reaction IrCp(CO)2* → IrCp(CO)* + CO* on Ir(211) precovered with 7.7 CO per nm², 1.82 nm² cell
functional: harmonic transition-state theory on optB88-vdW//rev-vdW-DF2
remark: the same calculation in rev-vdW-DF2 missed its lab check on clean surfaces' barriers; may be too fast, as any rise to the separated fragments isn't counted
decadic logarithm of the reactive sticking coefficient at 300 °C in the absence of blocking by the layer: 0.0

initially unpassivated rhodium (111) surface with chlorine adsorbed to an areal density of 4.0 atoms/nm², reaction HCl(g) → Cl(surface) + 1/2 H2(g), 0.75 nm² cell
functional: rev-vdW-DF2//r²SCAN+rVV10
remark: r2SCAN+rVV10 missed its lab check; r2SCAN+rVV10's magnetism here may be an artefact
mean ΔE_rxn from zero up to this coverage: -1.28 eV

NH3-mediated W–O bond hydrolysis in WO2(OH)–OWO2OH (WO3 cluster model) in water, 3 further explicit waters, etchant at 1 mol/L, hydrolysis
functional: r²SCAN-D4/SMD//B3LYP-D4
remark: this method missed its lab check; the vibrations don't confirm a saddle; includes the metal's uptake of water; the metal may hold too few waters; forms with a further bridge, which can be much lower, were left out
free energy barrier to W–O bond breaking measured from the isolated reactants at 25 °C: -51.7 kJ/mol

(101) surface of α-cristobalite SiO2 with 4.9 Q³ silanols/nm², band of the O-H stretch of weakly hydrogen-bonded OH bonded to Si (the lower in wavenumber of 2 such; one mode per cell) at the reacting site before the step O-H* + Hf(NEtMe)4 → O-Hf(NEtMe)3* + HNEtMe, 1.6 nm² cell
functional: r²SCAN+rVV10
remark: not checked against measurements
IR intensity per cell with the field normal to the surface: 18 km/mol

orthorhombic TiSi2 (space group No. 63), He interstitial migration, in the fastest direction, along [001], under 1 bar of He, as if the solution stayed dilute and no compound formed
functional: RPBE + harmonic transition-state theory on rescaled r²SCAN geometries and vibrations
remark: not checked against measurements; the barrier within one plane is at rougher settings; reaching this path from the most stable site may cost more
log₁₀ of the permeability Φ (atoms m⁻¹ s⁻¹) at 100 °C: -50.3
log₁₀ of the permeability Φ (atoms m⁻¹ s⁻¹) at 400 °C: -20.9
log₁₀ of the permeability Φ (atoms m⁻¹ s⁻¹) at 800 °C: -7.3

interstitial H near the a-HfO2/a-In2O3 interface, 0.9 Å into the amorphous In2O3 from interface 1, bonded to 1 O at charge +1, bonded to 2 In at charge -1
functional: HISS
remark: one site in one model; shallow levels aren't counted
thermodynamically stable charge state for all Fermi levels in the gap of amorphous In2O3: 1 e

InP, P-on-In antisite defect adjacent to S at the P position, charge +1, C3v symmetry, local vibrational mode: the highest of 6 found about its light atoms, 2-fold degenerate
functional: RPBE at r²SCAN's lattice
remark: further local modes may be missing
vibrational wavenumber in the harmonic approximation using a cell with 64 sites and a single k point: 387 1/cm

aminated monoclinic HfO2(001), with 3.8 bridging NH2 and 3.8 bridging OH per nm², N atom (bonded to 2 C and Hf; one of 3 alike) of intact adsorbed Hf(NMe2)4, coverage 0.95 per nm²
functional: r²SCAN ΔSCF on r²SCAN+rVV10 geometries
remark: its lab check passed, but had no case like this; the surface is metastable, as it has a lower form; at best metastable, as a reacted form is lower
N 1s BE (vs. E_vac of the adsorbate-free surface, one-point calibration to experiment): 401.89 eV

amorphous In-Ga mixed oxide with a molar In-to-Ga ratio of 2:1, O atom (bonded to 3 In and 1 Ga at 2.06 to 2.34 Å), defect-free, quenched sample 5
functional: r2SCAN
remark: such values missed their lab check; a learned potential made the glass
¹⁷O quadrupole coupling constant (C_Q): 1.63 MHz
asymmetry parameter of the nuclear quadrupole interaction: 0.55

rutile TiO2, Pt at the Ti position, net spin 1 μB at charge -1 and 0 μB at charge -2
functional: HISS + one-dimensional multiphonon theory with HSE06 coupling
remark: the spin is unsure; a lower electronic state was found; depends on the cell's size; such values missed their lab check badly, and real capture can be far faster
electron capture cross section by direct multiphonon emission at 300 K for the defect in charge state -1: 5e-17 cm²

wurtzite AlN (space group P63mc), Mg on Al's site next to interstitial H, charge -1, spin 1/2, about Cs symmetry, nucleus: Al with 4 N at 1.84 to 1.91 Å, 3.9 Å from the atom with the most spin, mean of 2 alike
functional: PBEsol on HSE06 geometries
remark: this charge is never the stable one
²⁷Al quadrupolar coupling constant: -3.63 MHz
N↑ − N↓ in the atom's Voronoi cell: 0.017 electrons

surface step AlH(CH3)Cl* → AlHCl* + CH3* on aluminum/copper-terminated η2-CuAl(001), cell axes b < c < a
functional: harmonic transition-state theory on r²SCAN+rVV10//rev-vdW-DF2
remark: the same calculation in rev-vdW-DF2 missed its lab check on barriers
log10 of the forward rate coefficient in s⁻¹ at 200 °C: 3.0
log10 of the forward rate coefficient in s⁻¹ at 300 °C: 4.7
log10 of the forward rate coefficient in s⁻¹ at 400 °C: 5.9
log₁₀(k_−1/s⁻¹), reverse step, per site with θ = 1 for each reacting adsorbate, T = 300 °C: 7.0
log10 of the reaction probability per incident gas molecule at 300 °C: 0.0